Calculated properties

formula	space group	case	method	volume [Å³ per atom]
Cl2 Mn1 O2 Sr2	I4/mmm	uniaxial strain ε = -0.8% along [001]	PBEsol	17
Li2 Pb1 Se3 Sn1	Cm	-	r2SCAN	25
Na2 O3 Zr1	Cmmm	-	MACE-MPA-0 (machine-learned potential)	13
AlNbO4	Cmmm	-	LDA	10